compound; space group; case; method; remark; result
molybdenum mononitride (MoN); Pnma, No. 62; Ta impurity, rich limits set by the pure elements or spontaneous vacancies, ignoring other compounds; PBEsol on r2SCAN geometries; "not checked against measurements; the perfect host can distort, which makes this less sure; this route is in doubt"; "Q_int (equilibrium, Mo-rich, from the most stable site) 10.48 eV; Q_int (equilibrium, N-rich, from the most stable site) 11.55 eV"
titanium diboride (TiB2); P6/mmm, No. 191; Mn impurity, rich limits set by the pure elements or spontaneous vacancies, ignoring other compounds; RPBE on r2SCAN geometries; "not checked against measurements; may not be converged with the cell's size; this route is in doubt"; "Q_int (equilibrium, Ti-rich, from the most stable site) 5.67 eV; Q_int (equilibrium, B-rich, from the most stable site) 8.77 eV"